Q: What does vdW-DF2 give for a neutral Rb vacancy (6-fold site) in Rb4CaBr6 in R-3c (44-atom cell)?
A: The total magnetic moment per cell is 1 μ_B and the highest spin moment of any atom is 0.070 μ_B.

Task: estimate the PET-MAD-S 1.6 (machine-learned potential) result for monoclinic Mg4CdHg5Te10 in #5.
Answer: incompressibility 38 GPa